First-principles data

glassy C95B5 (3.262 g/cc)
functional: r2SCAN+rVV10
remark: a learned potential made the glass
Young's modulus: 852 GPa
mean coordination: 3.92
mean bond length: 1.550 Å
formation energy: 0.541 eV/atom
pressure: 5.9 GPa